[rev-vdW-DF2] step in which adsorbed CH2CCHCCH and adsorbed O react to give adsorbed CHCCHCCH and adsorbed OH on Mo(110) (remark: this method missed its lab check): energy barrier measured from the isolated adsorbed reactants = 1.29 eV
[RPBE//rev-vdW-DF2] step in which adsorbed HCOOH and adsorbed Cl react to give adsorbed HCOO and adsorbed HCl on Ir(111) (remark: the top lies below the separated reactants or products): energy barrier measured from the isolated adsorbed reactants = 0.44 eV